First-principles data

DFT (r2SCAN) run on interstitial F at the coincidence interface of Si-terminated NiSi2(111) with N-terminated TiN(111), one solute atom per 0.88 nm², matched at 7:12 surface cells, rotated by 10.9°, TiN strained by -2.8% and -2.8% (remark: not checked against measurements; an idealized interface, with no sites tried inside the TiN) finished: segregation energy from an interstitial site in bulk NiSi2 (negative if bound) (most stable site) = -2.28 eV
DFT (r2SCAN) run on amorphous indium zinc oxide with an atomic In:Zn ratio of 1:2, O atom (bonded to 2 In and 2 Zn at 2.08 to 2.20 Å), defect-free quenched configuration #6 (remark: such values missed their lab check; a learned potential made the glass) finished: quadrupole coupling C_Q of ¹⁷O = -2.76 MHz, field-gradient asymmetry η = 0.29
r²SCAN+rVV10 run on antipolar orthorhombic (Pbca) ZrO2 with Tb on 12.5% of the cation sites and compensating vacancies on 3.12% of the O sites, stress-free, one quasi-random Zr28Tb4O62 cell finished: volume per cation site = 34.58 Å³
DFT (r2SCAN) run on InGaZnO4 in a low-density amorphous state at 4.75 g/cm³, O atom (bonded to 1 In, 1 Ga and 2 Zn; 2.62 Å from the defect) at an O vacancy holding two H (charge 0; as two H on metals; the missing O was bonded to 2 In, 1 Ga and 1 Zn; nearest metals In at 2.0 Å, Ga at 2.3 Å, Zn at 2.6 Å, In at 2.6 Å and Zn at 3.5 Å) (remark: such values missed their lab check; a learned potential made the glass; includes a lasting rearrangement of the glass) finished: quadrupole coupling C_Q of ¹⁷O = -2.57 MHz, field-gradient asymmetry η = 0.85